With r²SCAN, we obtain for Mg_Si (site 4 of 9) in ordered Ge0.1Si0.9 [R3m, rhombohedral] (1 in 36) (remark: doubtful) a substitutional energy of 2.2 eV.